- monoclinic CdZn2O3 (Cm, No. 8), +1.5% uniaxial strain along [100]: PBE+D3 E(ε) − E(0) 0.888 meV per atom, axial stress under uniaxial loading (tensile positive) 1.391 GPa
- rhombohedral CdPO3 (R3, No. 146), +1.2% uniaxial strain along [0001]: PBEsol average transverse strain -0.198 %
- cubic Al3GaP4 (P-43m, No. 215), +1.5% uniaxial strain along [001]: HSE06@PBE calculated bandgap 2.25 eV
- Al3P2As (Imm2): PBEsol (remark: doubtful) electron effective mass 0.31 m0
- NaLiSi2 (C2/c): HSE06@PBE calculated minimum vertical band gap 1.337 eV
- CrSe2 (chromium diselenide), ultrathin sheet, +4% uniaxial strain in its plane, at right angles to a shortest lattice vector, other dimensions held: PBE total magnetic moment per atom 0.71 μB/atom
- tetragonal LaLuAl2O6 (I-42m, No. 121), +1% biaxial strain in the (001) plane: r2SCAN electron effective mass 0.71 m0
- trigonal MgZnO2 (P3m1, No. 156), P3m1 order with 17% unlike pairs: MACE-MPA-0+D3(BJ) (machine-learned potential) volume per atom 12.0 Å³ per atom
- monoclinic PtNi7Ge7Si (Cm, No. 8), -0.8% biaxial strain in the (001) plane: SevenNet-0 (machine-learned potential) E(ε) − E(0) 0.469 meV per atom, average in-plane normal stress (+ tensile, − compressive) -0.660 GPa
- rhombohedral InGaAl2O6 (R3, No. 146): HSE06@PBE calculated minimum vertical band gap 5.084 eV
- tetragonal SrBaHf2O6 (P4/mmm, No. 123), +1.6% biaxial strain in the (110) plane: PBE volume per atom 14.8 Å³ per atom
- orthorhombic NbMo3S8 (Pmm2, No. 25): GFN1-xTB (tight binding) (remark: doubtful: it relaxed to a cell whose proportions differ from the given one's by over 8%) average DOS within approximately ±0.4 eV of the Fermi level 0.313 states/eV per atom